Calculated properties

According to RPBE, the Rh7Au5Be10 (001) surface in Amm2 has a RPBE ΔE_ads(*H) of 0.10 eV.